Calculations on the reaction Si3H8(g) → SiH(SiH3)2* + H* (dissociative adsorption; SiH(SiH3)2 goes to the Ge atom and H to the Sn atom) at the two atoms of one dimer (bare Ge and bare Sn) on otherwise H-saturated Ge(001)(2×1) (2.56 nm² simulation cell) with r2SCAN+rVV10 yield a d(Si–Ge) at the TS (bond formed) of 2.73 Å, a d(H–Sn) at the TS (bond formed) of 2.26 Å, a TS bond length of the Si–H bond that is cleaved of 1.60 Å and a lower bound on the TS imaginary frequency of 155 cm⁻¹.